Computed values

Calculations on hole carriers in KNaNdTaO5 (P4/nmm, #129) with hybrid DFT (HSE06) yield a S (900 K, doping 1e+18 cm⁻³) of 717 μV/K, a S (900 K, doping 1e+19 cm⁻³) of 518 μV/K, a S (900 K, doping 1e+20 cm⁻³) of 322 μV/K and a S (900 K, doping 1e+21 cm⁻³) of 145 μV/K.